Calculated properties

Task: estimate the HSE06 + SOC result for ordered Ga0.2Al0.8Sb in #44.
Answer: a-axis electrical conductivity per relaxation time σ/τ of the undoped material at 600 K 1.4e-05 ×10¹⁸ per Ω m s, ratio of b-axis electrical conductivity to relaxation time at 600 K without doping 9.1e-06 ×10¹⁸ per Ω m s and intrinsic σ/τ along c at 600 K 1.1e-05 ×10¹⁸ per Ω m s

Task: estimate the r2SCAN + SOC result for MoSe2Te4W2 in #156 (remark: The undoped crystal's own electrons and holes change the coefficient by 10 μV/K or more up to 10¹⁸ per cm³ at 300 K, up to 10¹⁹ at 600 K and up to 10²⁰ at 900 K, and the second set's often at heavier doping and lower temperature too. Those values, of which some even have their sign reversed, hang on the gap, and on giving electrons and holes the same relaxation time. r2SCAN usually makes a gap too narrow. HSE06 gives these bands a gap of 0.38 eV).
Answer: intrinsic σ/τ along c at 300 K 3.6e-05 ×10¹⁸ per Ω m s and intrinsic σ/τ along c at 600 K 0.00041 ×10¹⁸ per Ω m s

Q: What does HSE06 + SOC give for Sb8Te9 in #166?
A: The a-axis electrical conductivity per relaxation time σ/τ of the undoped material at 900 K is 8.0 ×10¹⁸ per Ω m s, the intrinsic σ/τ along c at 300 K is 0.54 ×10¹⁸ per Ω m s and the intrinsic σ/τ along c at 600 K is 0.65 ×10¹⁸ per Ω m s.

Q: What does HSE06 + SOC give for BiLiSr in #62?
A: The a-axis electrical conductivity per relaxation time σ/τ of the undoped material at 300 K is 0.00013 ×10¹⁸ per Ω m s, the a-axis electrical conductivity per relaxation time σ/τ of the undoped material at 600 K is 0.038 ×10¹⁸ per Ω m s, the a-axis electrical conductivity per relaxation time σ/τ of the undoped material at 900 K is 0.32 ×10¹⁸ per Ω m s, the ratio of b-axis electrical conductivity to relaxation time at 300 K without doping is 9.3e-05 ×10¹⁸ per Ω m s, the ratio of b-axis electrical conductivity to relaxation time at 600 K without doping is 0.037 ×10¹⁸ per Ω m s and the ratio of b-axis electrical conductivity to relaxation time at 900 K without doping is 0.37 ×10¹⁸ per Ω m s.